Calculated properties

hexagonal Al₃CuCoRhHf₃ (No. 174)
functional: r²SCAN
lattice parameter a: 7.098 angstrom
c lattice constant: 3.300 angstrom

tetragonal NbTiGe (No. 139)
functional: PET-OMAD-S (machine-learned potential)
volume: 16.6 A^3/atom

monoclinic Co₈MoNb₂Ta (No. 8), neutral missing cobalt atom (v_Co) (site 3 of 4), supercell of 36 atoms
functional: HSE06
remark: doubtful: the cells may be in different spin or electronic states, so their differences needn't come from the stated change
total magnetization of the cell: 53.79 μB
largest local magnetic moment (spin contribution): 2.258 μB

(110) vacancy-ordered double perovskite rubidium hexabromopalladate surface, 14.6 Å thick film
functional: HSE06
electron affinity χ: 5.51 eV

cubic AlCoRu (No. 216), neutral aluminum on the ruthenium site (Al_Ru), vs. pure elements, 24 atoms/cell
functional: PBEsol
E_f: 0.21 eV

monoclinic RuLiO₃ (No. 11)
functional: r2SCAN+rVV10
formation energy from the elements: -1.37 eV atom⁻¹

rhombohedral antimony phosphide (SbP) (No. 160), 2D sheet, 3-layer stack
functional: r2SCAN+D3(BJ)
theoretical energy gap: 0.00 eV

tetragonal AuBa₂Te₂F₂ (No. 115), neutral missing fluorine atom (v_F) (site 2 of 2), vs. pure elements, 28 atoms/cell
functional: HSE06
remark: doubtful: it includes the strain energy of another functional's geometry
E_f: 4.51 eV